Simulation summary

Mn-Fe-Rh compound MnFeRh2 (space group #123) | revPBE | density of electronic states g(E) within roughly 0.4 eV on either side of the Fermi level: 0.905 states/eV per atom | maximum local spin moment: 3.338 μB
cobalt palladium nickel germanide (Co2Pd3Ni3Ge8) (space group #6), biaxial ε∥ = +0.8%, (100) plane | DFT (PBE) | density of electronic states g(E) within roughly 0.4 eV on either side of the Fermi level: 0.385 states/eV per atom | strain energy per atom: 0.992 meV per atom | mean in-plane stress σ∥ (positive = tensile): 1.238 GPa
tantalum niobium titanium nitride (TaNbTiN3) (space group #187), +2% [11-20] uniaxial strain | DFT (PBE) | density of electronic states g(E) within roughly 0.4 eV on either side of the Fermi level: 0.371 states/eV per atom | strain energy per atom: 6.189 meV per atom | uniaxial stress (tension positive): 9.442 GPa
hafnium zirconium aluminum carbide (Hf3Zr3Al6C10) (space group #164) | DFT (PBEsol) | density of electronic states g(E) within roughly 0.4 eV on either side of the Fermi level: 0.091 states/eV per atom
Fe5B2Si (space group #140) | DFT (PBE) | density of electronic states g(E) within roughly 0.4 eV on either side of the Fermi level: 0.839 states/eV per atom | degree of spin polarisation around EF: -39.95 % | maximum local spin moment: 2.133 μB
W-Nb-Al compound W2NbAl9 (space group #2) | DFT (PBEsol) | density of electronic states g(E) within roughly 0.4 eV on either side of the Fermi level: 0.261 states/eV per atom
Sn4SSe7 (space group #6) | DFT (PBE) | density of electronic states g(E) within roughly 0.4 eV on either side of the Fermi level: 0.228 states/eV per atom
tantalum titanium nitride (TaTiN2) (space group #8), Imm2 chemical order, 62% hetero-pairs | r2SCAN meta-GGA | density of electronic states g(E) within roughly 0.4 eV on either side of the Fermi level: 0.566 states/eV per atom
Ti2TaNbAl12 (space group Pmmm), +2% uniaxial strain along [100], other dimensions held | r2SCAN meta-GGA | density of electronic states g(E) within roughly 0.4 eV on either side of the Fermi level: 0.298 states/eV per atom | strain energy per atom: 4.524 meV per atom | uniaxial stress (tension positive): 4.635 GPa
Mo3ReS7Te (space group #156) | DFT-LDA | density of electronic states g(E) within roughly 0.4 eV on either side of the Fermi level: 0.192 states/eV per atom
cobalt nickel silicide (CoNi3Si8) (space group #65) | DFT-LDA | density of electronic states g(E) within roughly 0.4 eV on either side of the Fermi level: 0.214 states/eV per atom
tungsten vanadium chromium nitride (W2VCrN4) (space group #25), +2% [100] uniaxial strain | optB88-vdW | density of electronic states g(E) within roughly 0.4 eV on either side of the Fermi level: 0.553 states/eV per atom
niobium tungsten molybdenum selenide (NbW2MoSe8) (space group #187) | r2SCAN meta-GGA | density of electronic states g(E) within roughly 0.4 eV on either side of the Fermi level: 0.200 states/eV per atom
tantalum ruthenium oxide (TaRuO4) (space group #14) | DFT-LDA (remark: doubtful) | density of electronic states g(E) within roughly 0.4 eV on either side of the Fermi level: 0.562 states/eV per atom
CuIn2O4 (space group Fd-3m) | DFT-LDA | density of electronic states g(E) within roughly 0.4 eV on either side of the Fermi level: 0.577 states/eV per atom | degree of spin polarisation around EF: -57.14 % | maximum local spin moment: 0.594 μB
Si3C2Ge (space group #8) | r2SCAN meta-GGA | density of electronic states g(E) within roughly 0.4 eV on either side of the Fermi level: 0.138 states/eV per atom
Nb3Te4 (space group P63/m) | r²SCAN+SOC | density of electronic states g(E) within roughly 0.4 eV on either side of the Fermi level: 0.413 states/eV per atom
platinum palladium silicide (Pt5Pd3Si8) (space group #6), under 4.5 GPa pressure | WC | density of electronic states g(E) within roughly 0.4 eV on either side of the Fermi level: 0.247 states/eV per atom
RuCo3NiSi10 (space group Imm2) | LAK | density of electronic states g(E) within roughly 0.4 eV on either side of the Fermi level: 0.329 states/eV per atom
tantalum tungsten molybdenum silicide (TaWMo2Si8) (space group #47), biaxial ε∥ = +1.5%, (100) plane | SCAN | density of electronic states g(E) within roughly 0.4 eV on either side of the Fermi level: 0.198 states/eV per atom
TeSe3 (space group #123) | DFT (PBEsol) | density of electronic states g(E) within roughly 0.4 eV on either side of the Fermi level: 0.549 states/eV per atom | energy relative to the ordered Cmmm structure: 44.80 meV per atom
TaMo7N8 (space group P3m1) | r2SCAN meta-GGA | density of electronic states g(E) within roughly 0.4 eV on either side of the Fermi level: 0.408 states/eV per atom
hafnium zirconium selenide (HfZr4Se10) (space group #166) | DFT (PBE) (remark: doubtful) | density of electronic states g(E) within roughly 0.4 eV on either side of the Fermi level: 0.346 states/eV per atom
Lu-V-Cd compound LuVCd (space group #42) | revPBE | density of electronic states g(E) within roughly 0.4 eV on either side of the Fermi level: 0.599 states/eV per atom | maximum local spin moment: 2.627 μB
tantalum tungsten molybdenum arsenide (TaWMo2As4) (space group #25), lattice parameters set to TaWMo2P4 values | DFT (PBE) | density of electronic states g(E) within roughly 0.4 eV on either side of the Fermi level: 0.445 states/eV per atom
Si2CGe (space group #156), biaxial ε∥ = -1.5%, (0001) plane | RPBE | density of electronic states g(E) within roughly 0.4 eV on either side of the Fermi level: 0.200 states/eV per atom
ReSO6 (space group #139), under 7.5 GPa pressure | r2SCAN meta-GGA | density of electronic states g(E) within roughly 0.4 eV on either side of the Fermi level: 0.272 states/eV per atom
titanium molybdenum silicide (Ti3MoSi8) (space group #38) | BLYP | density of electronic states g(E) within roughly 0.4 eV on either side of the Fermi level: 0.469 states/eV per atom
AlB3As4 (space group #12) | PBE+D3(BJ) | density of electronic states g(E) within roughly 0.4 eV on either side of the Fermi level: 0.308 states/eV per atom
W-Mo-Ru compound WMo3Ru12 (space group #25), -3% [001] uniaxial strain | DFT (PBEsol) | density of electronic states g(E) within roughly 0.4 eV on either side of the Fermi level: 0.933 states/eV per atom | uniaxial stress (tension positive): -14.32 GPa
W2Sn2S7Se (space group #8) | PBE+D3(BJ) | density of electronic states g(E) within roughly 0.4 eV on either side of the Fermi level: 0.324 states/eV per atom
vanadium diselenide (space group #164), biaxial ε∥ = +2.25%, (0001) plane | DFT-LDA | density of electronic states g(E) within roughly 0.4 eV on either side of the Fermi level: 0.689 states/eV per atom | maximum local spin moment: 0.621 μB